Calculated properties

BaSi (space group Cmcm) by GGA-PBEsol => density of states within about 0.2 eV of the Fermi level 0.345 states/eV per atom